DFT results

formula & symmetry & method & remark & result \\
\hline
rhombohedral Cs₂PdAg₂ & R-3m, #166 & DFT (r2SCAN) & the magnetic order is undecided & largest atomic magnetic moment 0.01 Bohr magnetons; net magnetization 0.02 T; absolute spin polarisation at the Fermi level 19 % \\
orthorhombic UAl & Pmma, #51 & DFT (r2SCAN) & - & largest atomic magnetic moment 0.90 Bohr magnetons; net magnetization 0.00 T; absolute spin polarisation at the Fermi level 0.00 %; energy of the lowest non-ferromagnetic order relative to the ferromagnetic state -24 meV per magnetic atom \\
tetragonal CuGaTeO₆ & P4₂nm, #102 & r2SCAN+U & - & largest atomic magnetic moment 1.04 Bohr magnetons; net magnetization 0.00 T; energy of the lowest non-ferromagnetic order relative to the ferromagnetic state -38 meV per magnetic atom \\
cubic Rb₂NaCrCl₆ & Fm-3m, #225 & hybrid DFT (HSE06) & - & largest atomic magnetic moment 2.76 Bohr magnetons; net magnetization 0.00 T; energy of the lowest non-ferromagnetic order relative to the ferromagnetic state -1 meV per magnetic atom \\
monoclinic LaNiTeO₆ & C2, #5 & DFT (r2SCAN) & the magnetic order is undecided & largest atomic magnetic moment 0.85 Bohr magnetons; net magnetization 0.10 T; energy of the lowest non-ferromagnetic order relative to the ferromagnetic state 0.0 meV per magnetic atom \\
cubic FeGa₄ & Im-3m, #229 & DFT (r2SCAN) & - & largest atomic magnetic moment 1.91 Bohr magnetons; net magnetization 0.25 T; absolute spin polarisation at the Fermi level 66 %; energy of the lowest non-ferromagnetic order relative to the ferromagnetic state 216 meV per magnetic atom \\
triclinic YZr₅O₁₂ & P1, #1 & DFT (r2SCAN) & - & largest atomic magnetic moment 0.46 Bohr magnetons \\
monoclinic MgFeVMo₃O₁₄ & P2₁, #4 & r2SCAN+U & - & largest atomic magnetic moment 3.98 Bohr magnetons; net magnetization 0.00 T; energy of the lowest non-ferromagnetic order relative to the ferromagnetic state -2 meV per magnetic atom \\
monoclinic Ca₂LaFe₂GaO₈ & Pm, #6 & DFT (r2SCAN) & - & largest atomic magnetic moment 3.81 Bohr magnetons; net magnetization 0.00 T; energy of the lowest non-ferromagnetic order relative to the ferromagnetic state -179 meV per magnetic atom \\
orthorhombic HfZnAl & Imma, #74 & DFT (r2SCAN) & the magnetic order is undecided & largest atomic magnetic moment 0.21 Bohr magnetons; net magnetization 0.00 T; absolute spin polarisation at the Fermi level 0.00 %; energy of the lowest non-ferromagnetic order relative to the ferromagnetic state -3 meV per magnetic atom \\
rhombohedral Co₇Pt₆ & R-3m, #166 & DFT (r2SCAN) & - & largest atomic magnetic moment 2.15 Bohr magnetons; net magnetization 1.11 T; absolute spin polarisation at the Fermi level 69 %; energy of the lowest non-ferromagnetic order relative to the ferromagnetic state 39 meV per magnetic atom \\
Mn2VO5 & C2/c & DFT (r2SCAN) & - & largest atomic magnetic moment 3.94 Bohr magnetons; net magnetization 0.00 T; energy of the lowest non-ferromagnetic order relative to the ferromagnetic state -37 meV per magnetic atom \\
orthorhombic CaV₃O₅ & Cmcm, #63 & r2SCAN+rVV10 & - & largest atomic magnetic moment 1.65 Bohr magnetons; net magnetization 0.00 T; energy of the lowest non-ferromagnetic order relative to the ferromagnetic state -129 meV per magnetic atom \\
trigonal ScHfN & P3m1, #156 & DFT (r2SCAN) & the magnetic order is undecided & largest atomic magnetic moment 0.11 Bohr magnetons; net magnetization 0.08 T; absolute spin polarisation at the Fermi level 55 % \\
SrCu(TeO3)2 & C2/c & r2SCAN+U & - & largest atomic magnetic moment 0.68 Bohr magnetons; net magnetization 0.00 T; energy of the lowest non-ferromagnetic order relative to the ferromagnetic state -3 meV per magnetic atom \\
tetragonal YHfSn & I4/mmm, #139 & DFT (r2SCAN) & - & largest atomic magnetic moment 0.59 Bohr magnetons; net magnetization 0.22 T; absolute spin polarisation at the Fermi level 2 %; energy of the lowest non-ferromagnetic order relative to the ferromagnetic state 10 meV per magnetic atom \\